Simulation summary

According to r²SCAN+rVV10, without spin-orbit coupling, averaged at 300 K, CaMgNiH$_{4}$ (space group P2$_{1}$3) has an average hole effective mass of 1.83 m0.
At the r²SCAN+rVV10 level, Si$_{5}$B$_{2}$O$_{13}$ (space group C2) shows a magnetic moment per atom of 0.00 Bohr magnetons per atom.
At the r²SCAN+rVV10 level, Zn$_{7}$O$_{6}$Cl$_{2}$ (space group P$\bar{4}$m2) shows a V/N of 13.7 A^3/atom.
At the r²SCAN+rVV10 level, BeSn(PO$_{4}$)$_{2}$ (space group P$\bar{4}$) shows a mass density of 3.21 g/cm3, an energy above the lowest-energy combination of other phases of 144 meV atom⁻¹ and an atomization energy per atom of 5.38 eV atom⁻¹.
According to r²SCAN, CaHgCd (space group P-6m2) has a lowest principal plasma energy of 4.79 eV, a total solar absorptance of a smooth, flat surface of 31 %, a localised surface plasmon Q factor (−ε$_{1}$/ε$_{2}$) for 633 nm light of 1.42, an optical reflectivity at a wavelength of 633 nm of 63 %, a daylight transmittance at a film thickness of 10 nm of 42 % and a ΔR between polarizations at 633 nm of 53 points.
At the G₀W₀@r²SCAN (with r²SCAN's spin-orbit coupling added) level, BaZrO$_{3}$ (barium zirconium oxide) (space group Imma) shows a calculated E$_{g}$^dir (G0W0+SOC) of 5.22 eV and a calculated difference between the direct and fundamental band gaps (G0W0+SOC) of 0.00 eV.
According to r²SCAN, TlPb$_{2}$Nb$_{3}$O$_{10}$ (space group C2/m) (remark: or more) has a maximum eigenvalue of the hole effective-mass tensor of 50 m0.
At the r²SCAN+rVV10 level, HfO(C4O4) (space group P4/m) shows a minimum optical vibrational frequency of 79 cm^-1, a highest Γ-point phonon frequency including LO–TO splitting of 1878 cm^-1, a total width of the hyperbolic bands of 511 cm^-1 and a frequency of the softest polar mode of 79 cm^-1.
At the r²SCAN+rVV10 level, Ca$_{3}$Mg (space group Pm$\bar{3}$m) shows a K of 21 GPa, a shear modulus of elasticity of 10 GPa and a Young's modulus E of 26 GPa.
At the r²SCAN level, Lu$_{3}$Ge$_{2}$F$_{17}$ (space group P$\bar{1}$) shows a formation energy per atom of -3.57 eV atom⁻¹.
According to Boltzmann equation in PET-MAD, on a structure that the potential relaxed and DFT didn't, SrLaBr$_{5}$ (space group P2$_{1}$/c) (temperature: 300) has a relative coherence contribution to the lattice thermal conductivity at 300 K (BTE, machine-learned potential) of 42 %, a 4ph share of the total scattering rate of heat-carrying phonons at 300 K (phonon BTE with an ML potential) of 10 % and a Λ$_{50}$ at 300 K (phonon BTE, MLIP) of 9.3 nm.
According to r²SCAN, NaZnVO$_{4}$ (space group Pc) has a magnetic moment per atom of 0.00 Bohr magnetons per atom.
According to r²SCAN, Zr$_{3}$NbGa$_{2}$ (space group P$\bar{3}$m1) has a formation energy per atom of -0.48 eV atom⁻¹.
According to r²SCAN+rVV10, CaIrSi3 (space group I4mm) has a mass density of 6.12 g/cm3, an energy above the lowest-energy combination of other phases of -9 meV atom⁻¹, an atomization energy per atom of 5.52 eV atom⁻¹ and a total DOS at the Fermi energy of 0.37 per eV per atom.
According to phonons alone in PBEsol, at 300 K, D022 TiAl3 (space group I4/mmm) has an electron mean free path λ (300 K) of 15.4 nm.
At the HSE06 level, Be$_{2}$PdS$_{3}$ (space group P$\bar{4}$m2) shows a magnetic moment per atom of 0.00 Bohr magnetons per atom.
According to r²SCAN, ScBe$_{4}$B (space group P6/mmm) has a formation energy per atom of -0.21 eV atom⁻¹.
At the r²SCAN+rVV10 level, Na$_{2}$HgO$_{2}$ (space group I4/mmm) shows a magnetic moment per atom of 0.00 Bohr magnetons per atom.
At the r²SCAN level, Cu$_{3}$Si$_{4}$P$_{7}$ (space group Imm2) shows a magnetic moment per atom of 0.00 Bohr magnetons per atom.
According to r²SCAN+rVV10, Sc$_{3}$As$_{2}$Te (space group P$\bar{3}$m1) has a V/N of 21.9 A^3/atom.
According to r²SCAN, Li$_{2}$BeH$_{4}$ (lithium tetrahydridoberyllate) (space group Pmn2$_{1}$) (non-spin-polarized) has a mass density of 0.68 g/cm3 and an atomization energy per atom of 2.67 eV atom⁻¹.
According to r²SCAN, MoNiZn (space group F$\bar{4}$3m) has a magnetic moment per atom of 0.00 Bohr magnetons per atom.
According to r²SCAN+rVV10, LiBeN (space group P4/nmm) has a calculated band-gap energy of 3.66 eV.
At the r²SCAN level, Ba$_{2}$CeZrO$_{6}$ (space group C2/m) shows a V/N of 16.0 A^3/atom.